Simulation summary

At the ωB97M-V/SMD//B3LYP-D4 level, the second TS in the oxidation of the Ga-P linkage of the Ga(OH)2(H2O)-PH2 GaP cluster by H2O2 in aqueous solution (no further explicit waters, etchant at 1 mol/L, multistep oxidation; at this point: 3 H transfers) shows a bond order (Wiberg) of the Ga–P linkage to the departing fragment of 0.77, an intrinsic atomic orbital (IAO) charge on the Ga center of 1.15 e and a partial charge on the leaving phosphorus from intrinsic atomic orbital analysis of -0.05 e.